We ran r²SCAN on a (2-1-12)-oriented trigonal Tm7P3S6 surface (space group P-31m) (against: TiO2) (remark: 4f levels left out) and found that its semilocal ionisation energy is 4.84 eV and its semilocal electron affinity is 4.07 eV.

We ran r²SCAN+rVV10 on a (001)-oriented monoclinic LiPtAsS2 surface (space group P21) (against: InP) (remark: about 0.8 eV less on a face of like energy) and found that its semilocal ionisation energy is 5.97 eV and its semilocal electron affinity is 4.15 eV.

When a (011)-oriented orthorhombic zinc selenate surface (space group Pnma) is calculated with r²SCAN+rVV10, the semilocal ionisation energy is 8.64 eV and the semilocal electron affinity is 5.57 eV.

When a (0001)-oriented rhombohedral Rb2Sr8Te9 surface (space group R-3m) is calculated with r²SCAN+rVV10, the semilocal ionisation energy is 1.16 eV and the semilocal electron affinity is -0.73 eV.

When a (21-34)-oriented rhombohedral Sm3AlO6 surface (space group R-3) (atoms: as cut) is calculated with r²SCAN+rVV10 (remark: 4f levels left out), the semilocal ionisation energy is 5.06 eV and the semilocal electron affinity is 0.40 eV.

When a (0001)-oriented rhombohedral TlYSe2 surface (space group R-3m) is calculated with r²SCAN+rVV10, the semilocal ionisation energy is 3.71 eV and the semilocal electron affinity is 2.41 eV.

When the (110) surface of CaP2O6 (space group C2/c) is calculated with r²SCAN+rVV10, the semilocal ionisation energy is 7.26 eV and the semilocal electron affinity is 0.80 eV.

When a (0001)-oriented rhombohedral NaPrTe2 surface (space group R-3m) is calculated with r²SCAN+rVV10 (remark: about 1.4 eV more on a face of like energy; 4f levels left out), the semilocal ionisation energy is 3.62 eV and the semilocal electron affinity is 2.24 eV.

We ran r²SCAN+rVV10 on a (001)-oriented triclinic Ba8Bi4Rh3IrO20 surface (space group P1) (remark: from the mean of two faces 0.6 eV apart) and found that its semilocal ionisation energy is 2.30 eV and its semilocal electron affinity is 1.98 eV.

When the (001) surface of GaSnF7 (space group P21) is calculated with r²SCAN+rVV10, the semilocal ionisation energy is 12.27 eV and the semilocal electron affinity is 8.20 eV.

When a (-112) slab of triclinic GeSbO3(AsO4) (space group P-1) is calculated with r²SCAN+rVV10, the semilocal ionisation energy is 9.01 eV and the semilocal electron affinity is 5.89 eV.

When the (401) surface of Ra2Ba2O(O2)3 (space group Pmma) is calculated with r²SCAN+rVV10, the semilocal ionisation energy is 3.54 eV and the semilocal electron affinity is 0.56 eV.

We ran r²SCAN+rVV10 on a (102)-oriented monoclinic Ba2AsF surface (space group P21/c) and found that its semilocal ionisation energy is 2.66 eV and its semilocal electron affinity is 1.13 eV.

When the (010) surface of CaSc2O4 (space group Pnma) (atoms: as cut) is calculated with r²SCAN, the semilocal ionisation energy is 4.96 eV and the semilocal electron affinity is 0.93 eV.

When a (001)-oriented orthorhombic K2LuHfO3N surface (space group Pnma) is calculated with r²SCAN+rVV10, the semilocal ionisation energy is 1.95 eV and the semilocal electron affinity is -1.25 eV.

When a (001)-oriented tetragonal CsKLi4Se2S surface (space group P4/nmm) is calculated with r²SCAN, the semilocal ionisation energy is 1.71 eV and the semilocal electron affinity is -1.24 eV.